Simulation summary

| formula | symmetry | case | method | remark | result |
|---|---|---|---|---|---|
| TiVN (titanium vanadium nitride) | P4/mmm, No. 123 | - | PBEsol | - | lowest optical phonon at the zone centre (negative if imaginary) 220.8 cm⁻¹ |
| TiSi3C4 | Amm2 | +0.75% uniaxial strain along [010] | r2SCAN | - | volume 11 Å³/atom |
| Fr₂AgGaF₆ (francium silver gallium fluoride) | Fm3̄m, No. 225 | ε_biax = -1.5% in the (111) plane | PBEsol | - | lowest optical phonon at the zone centre (negative if imaginary) 57.03 cm⁻¹ |
| sinoite (Si₂N₂O) | - | under uniaxial strain of -0.5% in the [001] direction | PBEsol | without LO-TO splitting | highest zone-center phonon frequency 1059 cm-1 |
| Pb₂Si₃Ge₃ | Cm, No. 8 | - | PET-OMAD-S (machine-learned potential) | - | formation energy 0.2 eV/atom |
| Sr₂SeH₂ | I4/mmm, No. 139 | +4.5% shear deformation between [110] and [001] | LDA | - | lowest optical phonon at the zone centre (negative if imaginary) 94.96 cm⁻¹; mean electronic relative permittivity 5.351; long-wavelength refractive index (mean over directions) 2.313 |
| Ba6CoNi2Ge3 | Cm | - | HSE06 | - | net magnetic moment 0.2 μB/atom |
| CdMgSTe | Pmm2, No. 25 | - | TPSS | - | formation energy -0.8 eV/atom |